According to DFT-PBEsol, CaBeSi2N4 in I-4 has an incompressibility of 159 GPa.

At the DFT-HSE06 level, La1 Si6 Y2 in R-3m (remark: doubtful: it includes the strain energy of another functional's geometry) shows a formation energy per atom of -0.57 eV per atom.

According to HLE17, Cs2HgGeSe4 in I-42m (-3.6% uniaxial strain along [110], other dimensions held) has a theoretical band-gap energy of 2.07 eV.

At the DFT-r2SCAN level, Sr2LaNbO6 in C2/m shows a cell volume per atom of 15.2 Å^3/atom.